- tetragonal K2NaGeOF5 (I4mm), biaxially strained by +2.25% in the (110) plane: HSE calculated smallest direct gap 5.276 eV, hole mass (harmonic mean over directions) 3.084 m_e, energy relative to the unstrained cell 2.544 meV/atom, mean in-plane stress, positive in tension 1.552 GPa